Computed values

amorphous InGaZnO4 (a-InGaZnO4), Ga atom (bonded to 4 O at 1.81 to 1.90 Å) (the lower in coupling of 2 such), defect-free, quenched sample 5 / r2SCAN with semicore states (remark: such values missed their lab check; a learned potential made the glass) / ⁷¹Ga quadrupolar coupling constant C_Q: -14.7 MHz